Within r2SCAN, EuAu₂InO₄ (space group P2/m, #10) is found to have a shear modulus of elasticity of 27 GPa and an elastic modulus of 75 GPa.

Within r2SCAN+U, Rb₇Mn₈F₂₃ (space group Amm2, #38) is found to have a shear modulus of elasticity of 29.2 GPa.

ZrMnSi (space group Pnma, #62) was studied in r2SCAN, where its shear modulus of elasticity equals 99.4 GPa and its elastic modulus equals 237 GPa.

TiCuSn (space group P63mc) was studied in r2SCAN, where its shear modulus of elasticity equals 56.4 GPa and its elastic modulus equals 144 GPa.

Within r2SCAN+rVV10, LiGa₂BrCl₆ (space group Cc, #9) is found to have a shear modulus of elasticity of 6.9 GPa and an elastic modulus of 17 GPa.

L12 MgAg₃ was studied in r2SCAN, where its shear modulus of elasticity equals 24 GPa and its elastic modulus equals 67 GPa.

Within r2SCAN+rVV10, KBaBi (space group P6₃/mmc, #194) is found to have a shear modulus of elasticity of 13.8 GPa and an elastic modulus of 34.5 GPa.

Within r2SCAN+rVV10, Pb9C36ClF17 (space group P1) is found to have a shear modulus of elasticity of 49 GPa and an elastic modulus of 122 GPa.

CoOs₄Ir₄ (space group I4/mmm, #139) was studied in PBE, where its shear modulus of elasticity equals 225 GPa and its elastic modulus equals 556 GPa.

Na₄Be₃Si₃As₂ (space group Pmm2, #25) was studied in r2SCAN+rVV10, where its shear modulus of elasticity equals 36 GPa and its elastic modulus equals 86 GPa.

Y3ZrRh4 (space group P4/mmm) was studied in r2SCAN, where its shear modulus of elasticity equals 32.2 GPa and its elastic modulus equals 89 GPa.

ReNBr₃ (space group P1̄, #2) was studied in r2SCAN+rVV10, where its shear modulus of elasticity equals 9 GPa and its elastic modulus equals 23 GPa.

Within r2SCAN, Zr4CrSi3 (space group I4/mcm) is found to have a shear modulus of elasticity of 73 GPa and an elastic modulus of 184 GPa.

Within r2SCAN, NiAs-type IrSb is found to have a shear modulus of elasticity of 67 GPa and an elastic modulus of 179 GPa.

Within r2SCAN, Ti₃Cd₄C₂ (space group R3̄m, #166) (NSP calculation) is found to have a shear modulus of elasticity of 66 GPa and an elastic modulus of 164 GPa.

Within PBE, HoNiC₂ (space group Amm2, #38) is found to have a shear modulus of elasticity of 99 GPa and an elastic modulus of 246 GPa.

Within r2SCAN, TiBeAs (space group P4/nmm) is found to have a shear modulus of elasticity of 40 GPa and an elastic modulus of 109 GPa.

tetragonal EuVO₄ (space group I4₁/amd, #141) was studied in r2SCAN, where its shear modulus of elasticity equals 46 GPa and its elastic modulus equals 122 GPa.

Within PBE, DyMg4 (space group P21/m) (no spin) is found to have a shear modulus of elasticity of 18 GPa and an elastic modulus of 47 GPa.

Ir₉Cu (space group R3̄m, #166) was studied in PBE, where its shear modulus of elasticity equals 184 GPa and its elastic modulus equals 464 GPa.

Within PBE, RhVO₄ (space group Cmmm, #65) is found to have a shear modulus of elasticity of 84 GPa and an elastic modulus of 224 GPa.

Mg₃Hf₂Nb₂S₈ (space group Cm, #8) was studied in r2SCAN, where its shear modulus of elasticity equals 71 GPa and its elastic modulus equals 172 GPa.

Within r2SCAN, Y₃C₆S₂ (space group P3̄m1, #164) is found to have a shear modulus of elasticity of 84 GPa and an elastic modulus of 208 GPa.

Within r2SCAN+rVV10, rock salt SrS (space group Fm3̄m, #225) is found to have a shear modulus of elasticity of 36 GPa and an elastic modulus of 89 GPa.